DFT results

tetragonal V2Ru3Ga (P4/mmm) by r²SCAN → mean V spin magnetic moment including the spin polarization it induces 0.36 μB
tetragonal MnZrTaO6 (P42nm) by r²SCAN+U → mean Mn spin magnetic moment including the spin polarization it induces 4 μB
tetragonal GaCrTaO6 (P42nm) by r²SCAN+U → mean Cr spin magnetic moment including the spin polarization it induces 2 μB
orthorhombic Nd3OsO7 (Cmcm) by r²SCAN → mean Os spin magnetic moment including the spin polarization it induces 2.79 μB
rhombohedral AgCoF3 (R-3c) by r²SCAN+U → mean Co spin magnetic moment including the spin polarization it induces 3 μB
tetragonal Zn2VO(PO4)2 (I4cm) by r²SCAN+U → mean V spin magnetic moment including the spin polarization it induces 1 μB
monoclinic MgNiIr2 (C2/m) by r²SCAN → mean Ni spin magnetic moment including the spin polarization it induces 1.06 μB
perovskite rubidium cobalt fluoride by r²SCAN+U → mean Co spin magnetic moment including the spin polarization it induces 3 μB
monoclinic CaFeF5 (P21/c) by r²SCAN+U → mean Fe spin magnetic moment including the spin polarization it induces 5 μB
orthorhombic TlZnPdF6 (Imma) by r²SCAN → mean Pd spin magnetic moment including the spin polarization it induces 1 μB
triclinic RhTiF6 (P-1) by r²SCAN+U → mean Rh spin magnetic moment including the spin polarization it induces 1 μB
tetragonal Ba5Gd8Co4O21 (I4/m) by r²SCAN+U → mean Co spin magnetic moment including the spin polarization it induces 3 μB
cubic Cu6ScO8 (Fm-3m) by r²SCAN → mean Cu spin magnetic moment including the spin polarization it induces 0.59 μB
Rb2VBr2Cl4 (I4/mmm) by r²SCAN+U+rVV10 → mean V spin magnetic moment including the spin polarization it induces 1 μB
orthorhombic Sr2OsO5 (Pnma) by r²SCAN (remark: With all its spins parallel, the crystal lies 57 meV per spin above this order in r2SCAN, which is far more than in the model. So its spins don't follow the model, and none of these values can be relied on) → mean Os spin magnetic moment including the spin polarization it induces 1.71 μB
LiSr3RuO6 (R-3c) by r²SCAN → mean Ru spin magnetic moment including the spin polarization it induces 2.92 μB
Cs2K2OsO4 (C2/m) by r²SCAN → mean Os spin magnetic moment including the spin polarization it induces 2 μB
monoclinic Mn2V3O8 (C2/m) by r²SCAN+U → mean Mn spin magnetic moment including the spin polarization it induces 5 μB
monoclinic CuMoO3F2 (P21/m) by r²SCAN+U → mean Cu spin magnetic moment including the spin polarization it induces 1 μB
TlRuH2Cl8 (P-1) by r²SCAN+rVV10 → mean Ru spin magnetic moment including the spin polarization it induces 1 μB
monoclinic NaGd(NH2)4 (C2/c) by r²SCAN → mean Gd spin magnetic moment including the spin polarization it induces 7 μB
hexagonal Fe2BP3O12 (P63/m) by r²SCAN+U → mean Fe spin magnetic moment including the spin polarization it induces 5 μB
BaMnF5 (P212121) by r²SCAN+U → mean Mn spin magnetic moment including the spin polarization it induces 4 μB
trigonal LiAgTcBr6 (P-31c) by r²SCAN+rVV10 → mean Tc spin magnetic moment including the spin polarization it induces 3 μB
monoclinic WNiRh6 (C2/m) by r²SCAN → mean Ni spin magnetic moment including the spin polarization it induces 0.76 μB
tetragonal LaMnRhP2 (I-4m2) by r²SCAN → mean Mn spin magnetic moment including the spin polarization it induces 3.61 μB
cubic Sr2MnZrO6 (Fm-3m) by r²SCAN+U → mean Mn spin magnetic moment including the spin polarization it induces 3 μB
monoclinic Ca2NbMoO6 (P21/c) by r²SCAN+U → mean Mo spin magnetic moment including the spin polarization it induces 3 μB
tetragonal BaCr2As2 (I4/mmm) by r²SCAN → mean Cr spin magnetic moment including the spin polarization it induces 3.31 μB
tetragonal MnF4 (manganese tetrafluoride) (P42/mnm) by r²SCAN+U+rVV10 → mean Mn spin magnetic moment including the spin polarization it induces 3 μB
orthorhombic Sc3MnC3 (Cmcm) by r²SCAN → mean Mn spin magnetic moment including the spin polarization it induces 1.17 μB
pyrochlore In2Ir2O7 by r²SCAN → mean Ir spin magnetic moment including the spin polarization it induces 0.99 μB